When Tl3CeSc2S6 in C2/m is calculated with HSE06, the computed band-gap energy is 1.71 eV.
We ran HSE06 on Ba2AgCuS2F2 in P-4m2 and found that its computed band-gap energy is 2.71 eV.